DFT results

HSE06 predicts that orthorhombic CoNiCuIn (space group Pmmm) (remark: doubtful: the cell and its end members may not have kept one structure) has an excess enthalpy over a mechanical mixture of P4/mmm Ni2CuIn and P4/mmm Co2CuIn of -15.11 meV per atom.